Simulation summary

compound  space group  system  method  remark  result
amorphous Ga2O3  -  Ga atom (bonded to 5 O; 3.24 Å from the defect) at an O vacancy with one H 2.4 Å away (charge -1; as H on metal; the missing O was bonded to 4 Ga; the metals nearest to the vacant site are Ga at 1.2 Å, Ga at 1.5 Å, Ga at 3.2 Å, Ga at 3.4 Å and Ga at 3.4 Å)  HSE06 on r²SCAN geometries  such values missed their lab check; a learned potential made the glass; metals trap two of the electrons  C_Q (e²qQ/h) of ⁷¹Ga 19.3 MHz
an extra Ni atom in amorphous Al3O3N  -  charge +1, mean over cells  HSE06 on r²SCAN geometries  not checked against measurements; a learned potential made the glass; a lower path may be missing; the glass settles at the lowest site, which raises the barrier  overall barrier to travel 10 Å from the most stable position 2.05 eV
amorphous Ga-Zn-O with Ga:Zn = 1:1  -  Ga atom (bonded to 4 O; 2.74 Å from the defect) at interstitial H (charge +1; as a hydroxyl; nearest metals Ga at 2.4 Å, Zn at 2.6 Å, Ga at 2.7 Å, Zn at 2.9 Å and Ga at 3.1 Å)  LAK on r²SCAN geometries  such values missed their lab check; a learned potential made the glass  C_Q (e²qQ/h) of ⁷¹Ga 15.6 MHz
Mo (molybdenum)  Im$\bar{3}$m, cubic  brittle cleavage along a (100) sheet of Bi solutes occupying Mo lattice sites, Γ_Bi = 2.52 nm⁻² (1 per 4 primitive 2D cells), cell charge q = 0, cleaved between atomic planes spaced by 1.58 Å  RPBE on rescaled r²SCAN geometries  not checked against measurements; may be of another magnetic state  change in work of separation per Bi solute atom vs. the undoped crystal, without surface relaxation -3.74 eV; maximum traction under rigid separation (estimated at the r2SCAN peak-traction opening) 28.9 GPa; estimated change in peak cohesive stress (σ$_{max}$ − σ$_{max}$,pure)/σ$_{max}$,pure at the r2SCAN peak-traction opening -22.2 %
α-cristobalite SiO2(101) with 2.4 OSiMe3 and 2.4 OH per nm²  -  band of the umbrella of CH3 bonded to Si (5 modes per cell) at the reacting site after the step O-H* + SiMe3(NMe2) → O-SiMe3* + HNMe2, 1.6 nm² cell  r²SCAN+rVV10  such values missed their lab check in r2SCAN+rVV10; one of several forms of this termination; the product may have lower forms  harmonic vibrational frequency (intensity-weighted average) 1262 1/cm; harmonic wavenumber after deuteration (H → D) 1004 1/cm
(0001) face of 4H-SiC with each surface silicon capped by a single hydrogen atom  -  band of the rock of CH3 bonded to Si (mixed with the antisymmetric Si-C stretch of CH3 bonded to Si; the 2nd highest in wavenumber of 3 such; 2 modes per cell) at the reacting site after the step Si-H* + SiMe3(NMe2) → Si-SiMe3* + HNMe2, 1.0 nm² per periodic cell  rev-vdW-DF2  the product may have lower forms  harmonic vibrational frequency (intensity-weighted average) 746 1/cm
the reaction NiCp(NO)* + H* → Ni(NO)* + CpH* on Ni/Si-terminated NiSi(111) precovered with 2.6 H per nm²  -  1.16 nm² cell  RPBE//rev-vdW-DF2  the layer rearranges into a higher form than its reference, and a lower one may exist; a lower path, on which other bonds change too, may exist; the clean surface's value is doubtful; only an estimate, as no saddle converged; further bonds break past the saddle  E$_{TS}$(covered) − E$_{TS}$(clean), both relative to the gas phase 1.69 eV
silicon replacing Hf at the (101) twin boundary in monoclinic HfO$_{2}$  -  charge 0e, solute coverage 1/0.82 nm⁻²  DFT-PBEsol  not checked against measurements  Rice-Wang embrittlement energy per solute atom, signed negative for embrittlers and positive for cohesion enhancers, solute at its lowest-energy site on either fracture surface -1.10 eV
MoF$_{5}$ + H$_{2}$O$_{2}$ → Mo(OOH)F$_{4}$ + HF (gas-phase protonolysis)  -  -  ωB97X-D3(BJ)  -  ΔS$_{r}$(T = 298 K, P = 1 bar) -30.8 J/(mol K); zero-point vibrational energy contribution to the heat of reaction -2.7 kJ/mol
the reaction HCOOH* → HCO* + OH* on Ir(211) precovered with 1.6 (MeCp) per nm²  -  1.82 nm² cell  rev-vdW-DF2  this method missed its lab check on clean surfaces' barriers; the clean surface's cell may differ in width  E$_{TS}$(covered) − E$_{TS}$(clean), both relative to the gas phase 0.00 eV
clean Ni(111)  -  surface Ni atom (bonded to 9 Ni, and to O and C of the adsorbate; 0.1 Å above the adsorbate-free surface's top heavy atom; one of 2 alike) beside reacted Mo(CO)6 (split into C5MoO5 (on Ni) and CO (on Ni)), adsorbed at a surface density of 1.20 × 10¹⁴ per cm²  RPBE ΔSCF on r²SCAN+rVV10 geometries  its lab check passed, but had no case like this; its calibration, in a metal, may not carry over; other products may be lower; about the mean of a spin-split line  Ni 2p3/2 binding energy (referenced to the Fermi level, calibrated to one measured line) 851.85 eV
GaF3(01-12) at its sixfold site  -  reaction Ga(NMe2)3* → Ga vacancy + Ga(NMe2)3(g) at a top Ga atom (originally bonded to 6 F), 2.01 nm² cell  RPBE//r²SCAN+rVV10  not checked against measurements; a state may be metastable  energy to desorb the etch product 1.51 eV
monoclinic zirconium oxide  P2$_{1}$/c, monoclinic  Ti$_{Zr}$ center, total magnetic moment 1 μB for q = +1 and 0 μB for q = 0  HISS  the same atoms are lower as another defect; the host also self-traps holes; such values missed their lab check  vertical absorption energy for exciting a valence band electron to the defect at charge +1 2.47 eV
α-quartz germanium oxide  -  Hf$_{Ge}$-V$_{Ge}$ complex, charge -1, spin 1/2, about C1 symmetry, nucleus: O with 1 O at 1.31 Å and 1 Hf at 2.57 Å, part of the defect and with the most spin  PBEsol on HSE06 geometries  -  ¹⁷O A$_{iso}$ -23.0 MHz; ¹⁷O dipolar hyperfine coupling T (A∥ = a$_{iso}$ + 2T) -101 MHz; electric quadrupole interaction constant eQV_zz/h of O-17 16.1 MHz; spin-up minus spin-down electron count in the atom's Voronoi cell 0.595 electrons
a-InGaZnO (In:Ga:Zn = 5:1:6)  -  Zn atom (bonded to 5 O at 2.03 to 2.08 Å) (the lower in coupling of 2 such), defect-free, melt-quenched sample 5  DFT (r2SCAN)  such values missed their lab check; a learned potential made the glass  QCC C_Q for Zn-67 -10.2 MHz; quadrupolar asymmetry 0.44
SiH$_{3}$CH$_{3}$ adsorbed at 9.7 CO nm⁻² precoverage on the Si-terminated tetragonal MoSi$_{2}$(112) surface  -  slab cell with a surface area of 1.24 nm²  RPBE//rev-vdW-DF2  the same calculation in rev-vdW-DF2 missed its lab check on clean surfaces; the surface itself rearranges; the layer rearranges into a lower form than its reference; an adsorbed state may be short-lived; the layer has a lower arrangement that the search missed; may include a further rebuilding of the surface  adsorption energy, with more negative values meaning stronger binding 0.11 eV; adsorption energy relative to that on the clean surface (positive = destabilized) -0.03 eV
a-InGaZnO (In:Ga:Zn = 1:2:1)  -  O atom (bonded to 2 Ga and 2 Zn at 1.93 to 2.15 Å), defect-free, melt-quenched sample 7  HSE06 on r²SCAN geometries  such values missed their lab check; a learned potential made the glass  NQCC C_Q for ¹⁷O -4.31 MHz
initially bare MgO(100), with O replaced by 2 Cl at 5.7 per nm²  -  recoil ejection of Mg from the surface, primary knock-on atom Mg, 1.42 Å deeper than the outermost atom, 6 Mg–Cl bonds to the slab, directed along the normal toward vacuum, 1.41 nm² cell, 0 K  DFT (r2SCAN)  not checked against measurements  neutral Mg removal energy at frozen geometry 9.56 eV
lone Sn adatom at a step of Rh(100) whose edge runs along a close-packed row  -  -  transition-state theory on r²SCAN+rVV10 with PBEsol's prefactor  this method missed its lab check on barriers; the program warned about an electronic state; the slab's magnetism may be an artefact  interlayer mass-transport rate per path, hopping mechanism, downward, at 25 °C 2.2e-07 s⁻¹; interlayer mass-transport rate per path, hopping mechanism, downward, at 100 °C 0.0015 s⁻¹; interlayer mass-transport rate per path, hopping mechanism, downward, at 250 °C 35 s⁻¹; interlayer mass-transport rate per path, hopping mechanism, downward, at 400 °C 9400 s⁻¹
rhombohedral lanthanum aluminum oxide  R$\bar{3}$c, rhombohedral  H$_{i}$ center, charge -1, Ci symmetry, local vibrational mode: the 2nd highest of 3  PBEsol at r²SCAN's lattice  -  harmonic frequency calculated in the 80-atom host supercell with one k-point 1042 1/cm
rutile titania  -  Co$_{Ti}$ center, spin magnetic moments of 1 and 2 μB in charge states 0 and -1, respectively, metastable in charge state -1  DD-r²SCAN  the same atoms are lower as another defect; a lower electronic state was found; depends on the cell's size; such values missed their lab check  vertical emission energy for radiative electron capture at charge state 0 1.51 eV
amorphous SiO$_{2}$ network averaging 1/6 OH group per Si atom (model stoichiometry Si$_{36}$O$_{75}$H$_{6}$)  -  reaction Si-OH + CH3OH → Si-OCH3 + H2O of one molecule with one Si-OH bond, at one 1.62 Å bond picked for a low product, with the attacked Si bonded to 4 O, and the leaving O to 1 H and 1 Si at an angle of 115° to the bond, with the molecule beside it, before it reacts  r²SCAN+rVV10  the glass is a bond-switching model  Bader effective charge of the Si being attacked 3.26 e; QTAIM charge of the leaving O atom -1.49 e; Bader charge of the molecule-derived O -1.16 e; AIM charge on the hydrogen atom being transferred 0.62 e
clean InAs(001)-β2(2×4)  -  reaction PH2C(CH3)3(g) → PHC(CH3)3* + H* (dissociative adsorption; PHC(CH3)3 goes to the In atom and H to the As atom) at a threefold atom at the trench's edge and the dimer atom that it bears (bare In and bare As), 2.96 nm² cell  RPBE//r²SCAN+rVV10  r2SCAN+rVV10 missed its lab check on barriers  E$_{a}$ (relative to the adsorbed state) 1.12 eV; E$_{TS}$ − E(separated reactants) 0.93 eV; ΔE‡_rev 0.56 eV
gaseous GaMe(OMe)2  -  name: dimethoxo(methyl)gallium  binary-encounter-Bethe (BEB) theory on G0W0 levels//ωB97X-D3(BJ)  not checked against measurements  position of the maximum in the electron ionisation cross-section 82 eV